When Sc6S5 in C2/m is calculated with vdW-DF-cx, the DOS within ~0.4 eV of EF is 0.523 states/eV per atom.

When a neutral Sn vacancy in BaAlSnH in P3m1 (36-atom cell) is calculated with DFT (LDA), the calculated gap between the highest occupied and lowest unoccupied levels is 0.000 eV.

When SrMg11Pt in C2/m is calculated with DFT-r2SCAN, the DOS within ~0.4 eV of EF is 0.464 states/eV per atom.

We ran PBEsol+DMFT on Pd6SnBi2 in Cm and found that its largest long-lived d-shell local moment in the paramagnetic state is 0.013 μ_B and its largest unscreened (instantaneous) d-shell local moment is 0.692 μ_B.

We ran DFT-PBEsol on Pt substituting for Ir in RuIr in I41/amd (1 in 16) (remark: doubtful) and found that its substitution energy is 0.07 eV.

We ran DFT-PBEsol on a (11-20) slab of La2GaTe in R-3m (10.8 Å film) and found that its DOS within ~0.2 eV of EF is 0.772 states/eV per atom.

We ran DFT-PBEsol on a (001) slab of BiF2Cl in Cmcm (7.2 Å film) and found that its calculated min. direct gap is 3.437 eV.

We ran DFT-HSE06 on the (010) surface of VHf3NbC5 in Imm2 (9.0 Å film) and found that its vacuum work function is 3.77 eV.

We ran rVV10 on a sheet of BaRh2F12 in P-1 (2 layers) and found that its cleaving energy is 0.30 J m⁻².

When Cu4Cd2TiSnSe4Te4 in Amm2 is calculated with PET-OMat-S (machine-learned potential), the heat of formation is -0.36 eV/atom.

We ran DFT-r2SCAN on Zn substituting for Al in Mo3Al2C in P4132 (1 in 16) and found that its a-axis lattice constant is 6.852 Å and its per-atom volume change ΔV/V0 is -0.032 %.

We ran DFT-HSE06 on an Ag-for-Ti substitution in L12 TiPt3 (1 in 8) (remark: doubtful) and found that its substitution energy is 2.71 eV.

When Sr2Pb in Pnma is calculated with DFT-HSE06, the calculated band gap Eg is 0.28 eV.

When a (0001) slab of RhCu2 in P-3m1 (12.5 Å film) is calculated with HSE12s, the calculated band gap Eg is 0.00 eV.

When V substituting for Mo in beta-MoGe2 in I4/mmm (1 in 9) is calculated with DFT-HSE06, the DOS within ~0.4 eV of EF is 0.198 states/eV per atom.

We ran PBEsol+SOC on a (010) slab of MnFe2Ga in Immm (4.0 Å film) and found that its DOS within ~0.2 eV of EF is 0.981 states/eV per atom, its maximum local spin moment is 3.369 μ_B and its maximum absolute site-resolved orbital moment m_orb is 0.045 μ_B.

When an Au-for-Pt substitution in Pt2Cu3 in P4_2/m (1 in 12) is calculated with DFT-r2SCAN, the a-axis lattice constant is 5.841 Å, the lattice parameter c is 3.858 Å, the ⟨d⟩ from the doped site to its 12 NNs is 2.714 Å and the per-atom volume change ΔV/V0 is 0.493 %.

We ran SevenNet-l3i5 (machine-learned potential) on Sr4Ta3NbO14 in Amm2 and found that its ω_max(Γ) of the simulation cell is 829.1 1/cm.

When Ir7Pt in Fm-3m is calculated with DFT-r2SCAN, the DOS within ~0.4 eV of EF is 1.049 states/eV per atom.

We ran DFT-HSE06 on an Ir-for-Rh substitution (next to 1 Au and 6 La) in La6Rh2CoAu in R3 (1 in 8) and found that its substitution energy is 0.05 eV.

We ran r2SCAN+rVV10 on a (10-10) slab of CoIn6Bi2 in P-62m (6.9 Å film) and found that its surface formation energy is 0.50 J m⁻².

When S substituting for I (site 2 of 2) in Na5BrI4 in I4/mmm (1 in 12) is calculated with DFT-r2SCAN, the total spin magnetic moment of the cell is 1 μ_B and the maximum local spin moment is 0.745 μ_B.

We ran DFT-PBEsol on a (100) slab of CaRhPtGa2 in P4/nmm (8.5 Å film) and found that its surface formation energy is 1.33 J m⁻².

When Co substituting for Ni in VNi2Al in Fm-3m (1 in 16) is calculated with r2SCAN+rVV10 (remark: doubtful), the total spin magnetic moment of the cell is 2.887 μ_B.